Calculated properties

compound & symmetry & case & theory & remark & result \\
\hline
Cd2HgS3 & P3m1 & neutral Hg-on-Cd antisite (site 2 of 2), 24-atom cell, from the pure elements & LDA & doubtful: it includes the strain energy of another functional's geometry & E$_f$ 0.9 eV \\
monoclinic Mn$_5$BeTe$_6$ & No. 8 & - & PBEsol & not the ground state & formation energy 0.1 eV/atom \\
trigonal ordered Hf$_{0.75}$Zr$_{0.25}$S$_{0.25}$Se$_{1.75}$ & No. 156 & antimony at the selenium position (site 7 of 7), 1 out of 21 & HSE06+D3(BJ) & - & calculated energy gap between occupied and unoccupied states 0.000 eV \\
monoclinic MgTi$_5$N$_6$ & No. 12 & (010) facet, 13.4 Å thick layer & HSE12s & - & electronic DOS in a window of about ±0.2 eV centered on the Fermi energy 0.285 states/eV per atom \\
rhombohedral HfNi$_4$Al$_3$ & No. 166 & - & r2SCAN+rVV10 & - & electronic DOS in a window of about ±0.4 eV centered on the Fermi energy 0.499 states/eV per atom \\
tetragonal TaCoNi$_2$ & No. 119 & (100) facet, 3.6 Å thick layer & MS-PBEl & doubtful: it includes the strain energy of another functional's geometry & γ$_{surf}$ 2.9 J/m² \\
tetragonal TiVMo$_6$ & No. 123 & tungsten at the vanadium position, 1 out of 4 & PBEsol+DMFT & - & largest persistent d-electron local moment in the paramagnet 0.076 μB; instantaneous d-shell moment (maximum over sites) 1.820 μB \\
monoclinic In$_3$N$_2$P & No. 9 & selenium at the phosphorus position, 1 out of 6 & PBEsol & - & substitution energy E$_{sub}$ -0.4 eV \\
trigonal BaRuSbO$_6$ & No. 149 & - & r2SCAN & - & maximum spin magnetic moment on a single atom 2.048 μB \\
CsC2O2 & C2/m & neutral O vacancy, 40-atom cell & WC & - & calculated widest DOS gap near the Fermi level E$_F$ 2.140 eV; calculated energy gap between occupied and unoccupied states 2.140 eV \\
ZrScPd16 & C2/m & - & HSE06 & - & calculated bandgap 0.0 eV \\
rhombohedral Sb$_2$Se$_2$Te & No. 160 & iodine at the selenium position (6-fold site), 1 out of 14 & HSE06+D3(BJ) & - & calculated widest DOS gap near the Fermi level E$_F$ 0.611 eV; calculated energy gap between occupied and unoccupied states 0.000 eV \\